{"compound": "YNiCu", "space_group": "Pmma, no. 51", "system": "-1% (100) biaxial strain", "method": "r2SCAN", "average volume per atom [Å3/atom]": 18}
{"compound": "Sc3Hf2TaIr6", "space_group": "Cmmm, no. 65", "method": "PBEsol", "average volume per atom [Å3/atom]": 16}